Calculated properties

Formula & Symmetry & System & Theory & Result \\
\hline
hexagonal FeNi & P-6m2 & (11-20)-oriented surface, 6.2 Å thick & PBEsol & density of states within about 0.2 eV of the Fermi level 1.057 states/eV per atom; largest spin moment on one atom 2.949 μB \\
Co3Ge2 & P-6m2 & - & PBEsol & magnetic moment 0.4 μB/atom \\
orthorhombic CoPW & Pnma & (001)-oriented surface, 6.7 Å thick & PBEsol & surface energy 2.9 J/m2 \\
monoclinic Ge4SSe2Te & Pm & Sb substituting for Se (site 2 of 2), x_Sb = 25% & MS2 & calculated gap between filled and empty levels 0.000 eV \\